r²SCAN run on langasite-type Ga5HfLa3O14 finished: theoretical density = 6.30 g/cm³, signed distance to the hull of all other phases (positive above) = 2 meV/atom, cohesion energy = 6.02 eV atom⁻¹
r²SCAN run on Ba3Bi2In2KO12 in R-3m finished: theoretical density = 7.08 g/cm³, signed distance to the hull of all other phases (positive above) = 73 meV/atom, cohesion energy = 4.37 eV atom⁻¹, electronic DOS g(EF) = 0.15 per eV per atom
r2SCAN+rVV10 run on BrCaHO in P63mc finished: theoretical density = 3.33 g/cm³, signed distance to the hull of all other phases (positive above) = 23 meV/atom, cohesion energy = 4.40 eV atom⁻¹
r2SCAN+rVV10 run on BiCs3Te3 in Cmce, non-spin-polarized finished: theoretical density = 4.55 g/cm³, cohesion energy = 2.72 eV atom⁻¹